Calculated properties

At the harmonic transition-state theory on r²SCAN+rVV10//rev-vdW-DF2 level, the reaction Mo((CH3)3CN)2* → Mo(CH3C(CH2)(CH3)N)((CH3)3CN)* + H* on Mo(321) (remark: the same calculation in rev-vdW-DF2 missed its lab check on barriers) shows a lg(k_fwd/s⁻¹) at 200 °C of 8.5, a lg(k_fwd/s⁻¹) at 300 °C of 9.3, a lg(k_fwd/s⁻¹) at 400 °C of 9.8 and a base-10 logarithm of the per-site reverse rate constant in s⁻¹ at 300 °C and unit coverages of -1.6.
According to harmonic transition-state theory on r²SCAN+rVV10//rev-vdW-DF2, the reaction HCOOH* → CHOH* + O* on Rh(211) precovered with 1.7 hfac per nm² (1.78 nm² cell, hfac: hexafluoroacetylacetonate) (remark: the same calculation in rev-vdW-DF2 missed its lab check on clean surfaces' barriers; the search may have missed a lower arrangement of the layer; the slab's lower magnetic state isn't used) has a lg(k_fwd/s⁻¹) at 200 °C of -0.2, a lg(k_fwd/s⁻¹) at 300 °C of 2.0, a lg(k_fwd/s⁻¹) at 400 °C of 3.5 and a base-10 logarithm of the per-site reverse rate constant in s⁻¹ at 300 °C and unit coverages of 3.0.
According to harmonic transition-state theory on rev-vdW-DF2, Ru(cyclo-CCHCHCHCH)* → Ru* + cyclo-CCHCHCHCH* on Ru(0001) (remark: this method missed its lab check on barriers) has a lg(k_fwd/s⁻¹) at 200 °C of 4.9, a lg(k_fwd/s⁻¹) at 300 °C of 6.3, a lg(k_fwd/s⁻¹) at 400 °C of 7.4 and a base-10 logarithm of the per-site reverse rate constant in s⁻¹ at 300 °C and unit coverages of 9.9.
According to harmonic transition-state theory on r²SCAN+rVV10//rev-vdW-DF2, the elementary step Ir(CH₂CHCH₂)(CO)₃* + * → Ir(CO)₃* + CH₂CHCH₂* on Ir(211) (remark: the same calculation in rev-vdW-DF2 missed its lab check on barriers; it probably has a faster way to split) has a lg(k_fwd/s⁻¹) at 200 °C of 9.5, a lg(k_fwd/s⁻¹) at 300 °C of 10.1, a lg(k_fwd/s⁻¹) at 400 °C of 10.6, a base-10 logarithm of the per-site reverse rate constant in s⁻¹ at 300 °C and unit coverages of -13.3 and a log10 of the reactive sticking probability at 300 °C of 0.0.
At the harmonic transition-state theory on rev-vdW-DF2 level, the reaction CHC* → C2* + H* on Al/Rh-terminated RhAl(110) (remark: this method missed its lab check on barriers) shows a lg(k_fwd/s⁻¹) at 200 °C of 1.5, a lg(k_fwd/s⁻¹) at 300 °C of 3.6, a lg(k_fwd/s⁻¹) at 400 °C of 5.1 and a base-10 logarithm of the per-site reverse rate constant in s⁻¹ at 300 °C and unit coverages of 4.4.
According to harmonic transition-state theory on optB88-vdW//rev-vdW-DF2, the reaction NH3* + F* → NH2* + HF* on Mo/N-terminated β-Mo2N(001) (remark: the same calculation in rev-vdW-DF2 missed its lab check on barriers; the program warned about an electronic state; a lower minimum lies just before the saddle) has a lg(k_f/s⁻¹) at 200 °C, site-normalised, unit coverages of -1.2, a lg(k_f/s⁻¹) at 300 °C, site-normalised, unit coverages of 1.1 and a lg(k_f/s⁻¹) at 400 °C, site-normalised, unit coverages of 2.7.
At the harmonic transition-state theory on rev-vdW-DF2 level, Cl loss from SiCl₄* to give SiCl₃* and Cl* on the Si-terminated (101̄1) facet of hexagonal-phase MoSi₂ (remark: this method missed its lab check on barriers) shows a lg(k_fwd/s⁻¹) at 200 °C of 4.0, a lg(k_fwd/s⁻¹) at 300 °C of 5.4, a lg(k_fwd/s⁻¹) at 400 °C of 6.4, a base-10 logarithm of the per-site reverse rate constant in s⁻¹ at 300 °C and unit coverages of -1.2 and a log10 of the reactive sticking probability at 300 °C of -7.0.